First-principles data

Ni<sub>5</sub>ZnAl<sub>3</sub>Ge (R3m, #160) / DFT-r2SCAN / ρ<sub>calc</sub> 7.23 g cm⁻³ / E<sub>compound</sub> − E<sub>competing</sub> phases 26 meV atom⁻¹ / cohesive energy of the solid 4.42 eV/atom / density of states at the Fermi level 0.40 per eV per atom